At the r2SCAN level, SrAlSi5O2N7 (P1) shows a volume per atom of 12.2 Å^3/atom.
According to r2SCAN, Ca₃Sc₇Pt₉ (R3m) has a compression modulus of 96 GPa.
At the HSE06 level, BaTiN₂ (Cmce) shows a calculated VBM–CBM gap of 2.23 eV.
According to r2SCAN, the BaCu₂Si (0001) surface (P6₃/mmc) has a surface formation energy of 0.78 J m-2.